First-principles data

Calculations on AuBi2 [P-3m1] with r2SCAN+rVV10 yield a mean atomic volume of 27.8 Å³/atom. Calculations on In2Ti6N [#123] with r²SCAN yield a mean atomic volume of 16.4 Å³/atom. Calculations on Ta2CrO5N [#12] with r2SCAN+U yield a mean atomic volume of 11.2 Å³/atom. With r2SCAN+rVV10, we obtain for NbCs2Br4F2 [#12] a mean atomic volume of 31.8 Å³/atom. Calculations on C10H6ClNO [#14] with r2SCAN+rVV10 yield a mean atomic volume of 10.1 Å³/atom. Calculations on Ti2CdBa3O8 [#164] with r²SCAN yield a mean atomic volume of 16.4 Å³/atom. Calculations on CrV [#221] with r²SCAN yield a mean atomic volume of 12.8 Å³/atom. With r²SCAN, we obtain for AgCuF4 [I4/mcm] a mean atomic volume of 12.7 Å³/atom.